We ran hybrid DFT (HSE06) on a Ga-on-Zr substitution in m-ZrO2 (remark: the host's gap may be too narrow; not checked against measurements) and found that its (+1/-1) thermodynamic transition level above the valence band edge is 1.23 eV and its (+1/-1) thermodynamic transition level below the conduction band edge is 4.04 eV.
When Pd on Si's site in zinc-blende SiGe (F-43m) (an ordered alloy, net spin 1 μB at charge +1 and 0 μB at charge 0) is calculated with HISS (remark: the same atoms are lower as another defect; the spin is unsure; this method missed its lab check), the (+1/0) thermodynamic transition level above the valence band edge is 0.35 eV and the (+1/0) thermodynamic transition level below the conduction band edge is 1.00 eV.
We ran DFT (r2SCAN) on an Os-on-Si substitution in beta-Si3N4 (most stable configuration of each charge state) (remark: not checked against measurements) and found that its (+1/0) thermodynamic transition level above the valence band edge is 1.09 eV, its ∂(ε(+1/0) − E_VBM)/∂P is 0 meV/GPa and its d(E_C − E_T)/dp, +1/0 level is 14 meV/GPa.
We ran HISS on a P-on-Al substitution in α-Al2O3 (total magnetization (μB): 1 for q = -3, 0 for q = -4) (remark: one charge is never the lowest (negative U); an unsure charge correction; this method missed its lab check) and found that its (-3/-4) thermodynamic transition level above the valence band edge is 7.76 eV and its (-3/-4) thermodynamic transition level below the conduction band edge is 1.69 eV.
When S on O's site in HfZrO4 (Cmmm) (on the 4j site with 2 Hf + 1 Zr neighbours at a mean 2.10 Å) is calculated with G₀W₀@r2SCAN + r2SCAN relaxation energies (remark: the host's gap may be too narrow; not converged with the cell's size; not checked against measurements), the (+4/0) thermodynamic transition level above the valence band edge is 1.97 eV.
When an interstitial Ru atom in w-AlN is calculated with G₀W₀@r2SCAN + r2SCAN relaxation energies (remark: a lower state may be missing; less sure for a partly filled d or f shell; an unsure finite-size correction; the host's gap may be too narrow; not converged with the cell's size; not checked against measurements), the (+3/+2) thermodynamic transition level above the valence band edge is 0.84 eV and the (+2/+1) thermodynamic transition level above the valence band edge is 3.64 eV.
When an interstitial Mo atom in β-SiC is calculated with DD-RSH-CAM (remark: a lower state may be missing; less sure for a partly filled d or f shell; a charge may not be stable; this method missed its lab check), the (+4/+3) thermodynamic transition level above the valence band edge is 0.10 eV and the (+4/+3) thermodynamic transition level below the conduction band edge is 2.35 eV.
We ran DD-RSH-CAM on Al on Ga's site in alpha-Ga2O3 (R-3c) (remark: a charge may not be stable; the host's gap may be too wide) and found that its (+1/0) thermodynamic transition level above the valence band edge is 1.44 eV and its (+1/0) thermodynamic transition level below the conduction band edge is 4.46 eV.
When a Mo-on-Hf substitution in HfSiO4 (I4_1/amd) is calculated with hybrid DFT (HSE06) (remark: less sure for a partly filled d or f shell; the host's gap may be too narrow), the (+2/+1) thermodynamic transition level above the valence band edge is 1.63 eV, the (+2/+1) thermodynamic transition level below the conduction band edge is 5.58 eV, the (+1/0) thermodynamic transition level above the valence band edge is 2.97 eV, the (+1/0) thermodynamic transition level below the conduction band edge is 4.25 eV, the (0/-1) thermodynamic transition level above the valence band edge is 4.35 eV and the (0/-1) thermodynamic transition level below the conduction band edge is 2.87 eV.
We ran DD-r2SCAN on a Re-on-In substitution in bixbyite In2O3 (Ia-3) (most stable configuration of each charge state) (remark: its two charges lie on unlike sites or axes; not checked against measurements) and found that its (+2/+1) thermodynamic transition level above the valence band edge is 2.31 eV, its ∂(ε(+2/+1) − E_VBM)/∂P is -5 meV/GPa and its d(E_C − E_T)/dp, +2/+1 level is 41 meV/GPa.
We ran hybrid DFT (HSE06) on an O-on-P substitution in cubic InP (F-43m) (most stable configuration of each charge state) and found that its (+1/0) thermodynamic transition level above the valence band edge is 1.13 eV, its ∂(ε(+1/0) − E_VBM)/∂P is 3 meV/GPa and its d(E_C − E_T)/dp, +1/0 level is 85 meV/GPa.
We ran HSEsol on an Y-on-Zr substitution in ZrSiO4 (I4_1/amd) (most stable configuration of each charge state) (remark: not checked against measurements) and found that its (0/-1) thermodynamic transition level above the valence band edge is 0.23 eV, its ∂(ε(0/-1) − E_VBM)/∂P is -4 meV/GPa and its d(E_C − E_T)/dp, 0/-1 level is 30 meV/GPa.
When an As-on-Mo substitution in 2H-MoS2 (P6_3/mmc) is calculated with hybrid DFT (HSE06) (remark: a charge may not be stable; this method missed its lab check), the (-1/-2) thermodynamic transition level above the valence band edge is 1.43 eV and the (-1/-2) thermodynamic transition level below the conduction band edge is 0.02 eV.
We ran hybrid DFT (HSE06) on an interstitial H atom neighboring an interstitial H atom in cubic Y2O3 (Ia-3) (most stable configuration of each charge state) (remark: the pair may not be bound; not checked against measurements) and found that its (+2/0) thermodynamic transition level above the valence band edge is 3.16 eV, its ∂(ε(+2/0) − E_VBM)/∂P is -2 meV/GPa and its d(E_C − E_T)/dp, +2/0 level is 31 meV/GPa.
We ran r2SCAN+rVV10 on free-standing 2H-WSe2 monolayer with an adsorbed Se atom (remark: such values missed their lab check) and found that its (0/-1) thermodynamic transition level above the valence band edge is 1.96 eV, its (0/-1) thermodynamic transition level below the conduction band edge is -0.26 eV and its (0/-1) charge transition level relative to the vacuum level is -3.38 eV.
When a Cl-on-P substitution in cubic GaP is calculated with DD-RSH-CAM (remark: a charge may not be stable), the (0/-2) thermodynamic transition level above the valence band edge is 2.27 eV and the (0/-2) thermodynamic transition level below the conduction band edge is 0.04 eV.
We ran hybrid DFT (HSE06) on an interstitial H atom neighboring a missing O atom in sinoite (Si2N2O) (most stable configuration of each charge state) (remark: not checked against measurements) and found that its (-1/-2) thermodynamic transition level above the valence band edge is 6.42 eV, its ∂(ε(-1/-2) − E_VBM)/∂P is 31 meV/GPa and its d(E_C − E_T)/dp, -1/-2 level is 27 meV/GPa.
When Cl on a lattice site in diamond cubic Si (Fd-3m) (most stable configuration of each charge state) is calculated with hybrid DFT (HSE06) (remark: the spin is unsure), the (+2/+1) thermodynamic transition level above the valence band edge is 0.16 eV, the ∂(ε(+2/+1) − E_VBM)/∂P is -1 meV/GPa and the d(E_C − E_T)/dp, +2/+1 level is -17 meV/GPa.
We ran DFT (r2SCAN) on an interstitial F atom neighboring a N-on-O substitution in InGaZnO4 (P2/m) (cation-ordered supercell, global-minimum configuration found per charge state) (remark: the pair may not be bound; its two charges lie on unlike sites or axes; not checked against measurements) and found that its (-1/-2) thermodynamic transition level above the valence band edge is 1.67 eV, its ∂(ε(-1/-2) − E_VBM)/∂P is -2 meV/GPa and its d(E_C − E_T)/dp, -1/-2 level is 22 meV/GPa.
When interstitial Cl in Ge4Se3S (P-1) (an ordered alloy) is calculated with hybrid DFT (HSE06) (remark: a lower state may be missing; this method missed its lab check), the (+1/-1) thermodynamic transition level above the valence band edge is 0.64 eV and the (+1/-1) thermodynamic transition level below the conduction band edge is 0.82 eV.
We ran r2SCAN with HSE06 band edges on an interstitial Al atom in C-type Sc2O3 (remark: a lower state may be missing; the host's gap may be too narrow; the carriers probably lie mostly on the host's atoms) and found that its (+1/0) thermodynamic transition level above the valence band edge is 4.55 eV and its (+1/0) thermodynamic transition level below the conduction band edge is 1.14 eV.
We ran DD-RSH-CAM on a Cr-on-Si substitution in alpha-quartz SiO2 (remark: less sure for a partly filled d or f shell; the carriers may be the host's own; a charge may not be stable; the host's gap may be too wide; this method missed its lab check) and found that its (+2/+1) thermodynamic transition level above the valence band edge is 0.44 eV and its (+2/+1) thermodynamic transition level below the conduction band edge is 10.49 eV.
When a La-on-Ta substitution in orthorhombic Ta3N5 (site 8f (6 × N, mean bond length 2.09 Å)) is calculated with hybrid DFT (HSE06) (remark: less sure for a partly filled d or f shell), the (+4/0) thermodynamic transition level above the valence band edge is 0.70 eV, the (+4/0) thermodynamic transition level below the conduction band edge is 1.57 eV, the (0/-2) thermodynamic transition level above the valence band edge is 1.42 eV and the (0/-2) thermodynamic transition level below the conduction band edge is 0.85 eV.
We ran DD-r2SCAN on a vacancy of B next to interstitial H in BN (F-43m) (in its lowest form at each charge) (remark: not checked against measurements) and found that its (-1/-2) thermodynamic transition level above the valence band edge is 2.95 eV, its ∂(ε(-1/-2) − E_VBM)/∂P is 3 meV/GPa and its d(E_C − E_T)/dp, -1/-2 level is 0 meV/GPa.